ZrIrBi (space group F-43m) was studied in r²SCAN, where its formation energy equals -0.79 eV per atom.
Cu3As2 (space group P2/m) was studied in r²SCAN+rVV10, where its volume equals 15.8 Å³ per atom.
ordered BeTe0.6Se0.4 (space group I-4m2) was studied in r²SCAN, where its formation energy equals -0.62 eV per atom.
MgFe2Al2GeV2O12 (space group R3) (start: HSE06) was studied in spin-polarised G0W0 from HSE06 (with r²SCAN+U's spin-orbit coupling added), where its band gap by G0W0 from HSE06 with spin-orbit coupling equals 2.16 eV, its splitting of the conduction edge between the spins by G0W0 from HSE06 with spin-orbit coupling equals 1.95 eV and its margin from the conduction edge up to the lowest empty d level by G0W0 from HSE06 with spin-orbit coupling equals 0.00 eV.